Simulation summary

AlH(CH3)2 on Al/Ni-terminated NiAl(110) with preadsorbed acac (2.4 nm⁻²), 1.64 nm² cell, acac: acetylacetonate by rev-vdW-DF2 (remark: an adsorbed state may be short-lived) → d(Al_ads–Ni_surf), shortest 2.52 Å, shortest aluminum-aluminum bond from adsorbate to surface 2.84 Å, d(H_ads–Ni_surf), shortest 1.53 Å, Al-C bond length of the adsorbed species 2.01 Å, Al-H bond length of the adsorbed species 1.91 Å